At the r2SCAN+U level, FeZr3F15 (R-3c) (at 600 K) shows a cubic forces at classical thermal displacements percent of harmonic of 22, a four phonon percent of heat carrying phonons scattering of 23 and a tunnelling percent of conductivity of 51.